## monoclinic Fe₂As₃O₁₀ (P2₁/m)
PBE+U results
lattice constant a: 4.978 Å
lattice constant b: 8.808 Å
lattice constant c: 9.456 Å
β of the conventional cell: 98.50 °

## tetragonal Ni₉Al₃C (P4/mmm)
PBE results
remark: doubtful: the average over energy may be far from the value at the Fermi level itself, and can even change the other way
density of states within about 0.4 eV of the Fermi level: 0.643 states/eV per atom

## monoclinic ordered Sn₀.₂Ge₀.₁Si₀.₇ (Cm), under biaxial strain of +2% in the (010) plane, other dimensions fixed
GLLB-SC results
mean electron effective mass: 0.27 electron masses

## orthorhombic PbB₂CGe (Ima2), at 9 GPa
PBEsol results
volume: 14 Å³ per atom

## tetragonal KScSn₂O₆ (P4/mmm)
PBEsol results
hole mass (harmonic mean over directions): 1.464 m_e

## orthorhombic PtNi₂ (Cmmm)
WC results
density of states within about 0.4 eV of the Fermi level: 1.491 states/eV per atom
spin polarisation near the Fermi level: -40.96 %
largest spin moment on one atom: 0.679 μB

## MnZnS2 (Cm), -1% biaxial strain in the (010) plane
PET-OMat-S (machine-learned potential) results
volume: 21 Å³ per atom

## monoclinic ordered Sn₀.₇₅Ge₀.₂₅O₂ (P2), under uniaxial strain of -1% in the [010] direction
PBE results
remark: doubtful
hole mass (harmonic mean over directions): 1.183 m_e

## orthorhombic P₂CO₅ (Imm2)
PBE+D3(BJ) results
density: 2.726 g/cm³
mean distance to the nearest neighbour: 1.501 Å
lattice constant a: 2.729 Å
lattice constant b: 4.893 Å
lattice constant c: 14.04 Å
mean distance from the P site to its first shell of neighbours: 2.098 Å

## Cd2PI (R3m), +2% uniaxial strain along [1-100]
PBEsol results
volume: 31 Å³ per atom

## Zn2SSe (R3m), +0.8% uniaxial strain along [0001]
HSE06@PBE results
calculated band gap: 2.5 eV

## tetragonal BaPbSn₂O₆ (P4/mmm)
PBEsol results
remark: without LO-TO splitting
highest zone-center phonon frequency: 716 cm⁻¹

## hexagonal W₂MoReS₈ (P6̄m2)
PBE+D3(BJ) results
formation energy: -0.8 eV per atom

## monoclinic MnNbO₂S₂ (Pm), at 8 GPa
rSCAN results
density of states within about 0.2 eV of the Fermi level: 0.317 states/eV per atom
spin polarisation near the Fermi level: 35.27 %
largest spin moment on one atom: 3.227 μB

## monoclinic Ti₆CN₅ (C2/m), ε_biax = +1.5% in the (100) plane
r2SCAN results
longest distance from N to its first shell of neighbours: 2.199 Å
strain normal to the (100) plane: -0.871 %

## orthorhombic InB₂P₃ (Imm2)
MACE-MPA-0 (machine-learned potential) results
remark: without LO-TO splitting
highest zone-center phonon frequency: 486 cm⁻¹